[HSE06] AgCoAsO4 (I-4): calculated band gap = 2.8 eV
[HSE06] NaPbAuS2 (P2/c, no. 13): calculated band gap = 1.4 eV
[r2SCAN+rVV10] C13H16N2O6S (P1, no. 1): calculated band gap = 2.5 eV
[HSE06] CuGeF5 (Immm, no. 71): calculated band gap = 1.5 eV
[HSE06] Cs4LiCa3Br12 (Im-3m, no. 229): calculated band gap = 0.0 eV
[r2SCAN] V4GeC2 (Cmcm, no. 63): calculated band gap = 0.0 eV
[HSE06] SrCoO3 (C2/c, no. 15): calculated band gap = 2.9 eV
[r2SCAN] MnScInS3 (Pnma, no. 62): calculated band gap = 1.0 eV